DFT results

A neutral F-site vacancy (VF) (site 3 of 3) in orthorhombic Mn₃MgF₈ (Immm) (24-atom cell) was studied in DFT-r2SCAN, where its theoretical width of the largest electronic gap close to E_F equals 1.402 eV and its theoretical energy separation between the highest filled and lowest empty states equals 0.438 eV.

As measured, undoped AlP (F-43m) has a band gap of 2.5 eV (300 K). A neutral P-site vacancy (VP) in zinc-blende AlP (F4̄3m) (54-atom cell) was studied in DFT-HSE06, where its theoretical width of the largest electronic gap close to E_F equals 1.412 eV, its theoretical energy separation between the highest filled and lowest empty states equals 0.000 eV and its maximum local spin moment equals 0.045 μ_B.